| crystal | space group | case | method | remark | volume per atom [Å3/atom] |
|---|---|---|---|---|---|
| NiAu5 | Cmmm | - | EAM (force field) | - | 16.1 |
| NbCu | P6$_3$/mmc, hexagonal | - | DFT (LDA) | - | 15.6 |
| Ca$_2$Pt$_3$Rh | R$\bar{3}$m, rhombohedral | - | DFT-PBEsol | - | 18.0 |
| Ti$_2$Al$_3$Ag$_3$ | Pm, monoclinic | - | DFT (r2SCAN) | doubtful: the cells may differ in a second way, such as a distortion that only some of them made, so their differences needn't come from the stated change | 16.4 |
| SrCd2SnSi | I4mm | - | DFT (r2SCAN) | - | 25.5 |
| K$_2$NaLiSSe | Pmm2, orthorhombic | - | DFT-PBEsol | - | 24.8 |
| MgLuZn | P$\bar{6}$2m, hexagonal | - | r2SCAN-L | - | 21.1 |
| MgZnS$_2$ | I$\bar{4}$2d, tetragonal | +3% uniaxial strain parallel to [110] | PET-OMat-S (machine-learned potential) | - | 21.8 |